r2SCAN with half a core hole run on amorphous In-Ga-Zn oxide (In:Ga:Zn = 1:3:2), O atom (neighbours Ga at 1.83 Å (which has 4 O), Zn at 1.94 Å (4 O), Ga at 2.07 Å (5 O), In at 2.43 Å (6 O)), defect-free, quenched sample 4, 1 eV broadening, energy scale calibrated to ZnO's measured peak (remark: such values missed their lab check; a learned potential made the glass) finished: photon energy at which the O K-edge absorption cross section first reaches 0.25 Mb = 532.53 eV, O K-edge absorption centroid position in the 528–548 eV window = 538.91 eV, O K-edge XANES peak energy (peak 1 of 3) = 536.4 eV, O K-edge NEXAFS peak energy (2nd peak out of 3) = 542.4 eV, O K-edge XAS peak energy E_peak (3rd of 3) = 544.9 eV